First-principles data

At the r2SCAN-D4/SMD//B3LYP-D4 level, aqueous Y-O scission with OH⁻ as the etching species (YCl2(H2O)-OY(OH)2(H2O) cluster for Y2O3) (3 extra explicit H2O, [etchant] = 1 M, hydrolysis pathway) (remark: this method missed its lab check; includes the metal's uptake of water; the metal may hold too few waters; forms with a further bridge, which can be much lower, were left out) shows a ΔG of the reactant complex vs. separated reactants (25 °C) of -113.1 kJ mol⁻¹, a free energy barrier to Y–O bond breaking measured from the isolated reactants at 25 °C of -66.3 kJ mol⁻¹ and a ΔG(separated reactants → product complex) at 25 °C of -88.9 kJ mol⁻¹.